Computed values

[r²SCAN] CuLaNiSi (space group P6₃mc), lattice fixed to that of SrNiCuSi: mean nearest-neighbour distance = 2.540 Å, average La-site bond length (14 nearest neighbors) = 3.338 Å
[revTPSS] Li2ThGeSe4 (space group P2/m) (remark: doubtful: it includes the strain energy of another functional's geometry): formation energy from the elements = -1.22 eV atom⁻¹
[r²SCAN] KSTl (space group P2₁/m): frequency of the lowest Γ-point optical mode (negative values denote imaginary frequencies) = 45.53 1/cm
[PBEsol] AlBrCuGaS₃ (space group Cm): Hill-averaged shear modulus GH = 24.76 GPa, Young's modulus E in the Hill approximation = 63.06 GPa, highest phonon frequency at q = 0 for the cell used in the calculation = 448.9 1/cm, mixing enthalpy with respect to Cm CuGa₂S₃Br and Cm CuAl₂S₃Br = -3.341 meV per atom, Poisson's ratio (Voigt–Reuss–Hill average) = 0.274, longitudinal wave speed cL in a polycrystal = 4.577 km/s
[r2SCAN+D3(BJ)] Ca3MgO4 (space group Cmmm), +1.6% uniaxial strain along [001], other dimensions held (remark: without LO-TO splitting): top zone-centre optical mode = 535 1/cm
[MACE-MPA-0 (machine-learned potential)] MgY₂Zn (space group P4/mmm): elastic modulus C44 = 40.24 GPa, Poisson's ratio (Voigt–Reuss–Hill average) = 0.269, longitudinal wave speed cL in a polycrystal = 4.243 km/s, aggregate shear-wave velocity VS = 2.385 km/s, θD from elastic constants = 269.3 K
[PBEsol] Cl₂ILi (space group P6₃/mmc): frequency of the lowest Γ-point optical mode (negative values denote imaginary frequencies) = -37.13 1/cm
[M05] cubic dicalcium silicide, uniaxial ε_[001] = +4.5%, ε⊥ = 0: computed direct band gap = 1.638 eV [measured: unstrained Ca2Si (Pnma): band gap 0.9 eV (298 K, from conductivity slope or optical absorption edge, not stated which)]
[HSE06] Cd₄MgTe₅ (space group R3m), uniaxial strain ∥ [11̄00]: +1.5%: a-axis lattice constant = 4.674 Å, c = 56.42 Å, ρ = 5.245 g/cm3, mean nearest-neighbour distance = 2.831 Å, shortest bond length from Te to its first coordination sphere = 2.801 Å, largest Te–ligand distance in the first coordination shell = 2.851 Å
[r²SCAN] InGaPSb (space group P2221), on the lattice of InGaPAs: mean nearest-neighbour distance = 2.428 Å, average Sb-site bond length (4 nearest neighbors) = 2.601 Å
[r2SCAN+rVV10] NbNiAl2 (space group Pmmn), on the lattice of NbNiCu2: DOS within ~0.2 eV of EF = 0.594 states/eV per atom
[r2SCAN+D3(BJ)] beta-gallium(II) sulfide, uniaxial strain ∥ [112̄0]: +1%: c = 15.47 Å, ρ = 3.910 g/cm3, mean nearest-neighbour distance = 2.325 Å, shortest bond length from S to its first coordination sphere = 2.325 Å, largest S–ligand distance in the first coordination shell = 2.332 Å, mean ε_trans = -0.243 % [measured: unstrained GaS (P63/mmc): density 3.86 g/cm³ (298 K); unstrained GaS (hexagonal, P63/mmc): c = 15.5 Å]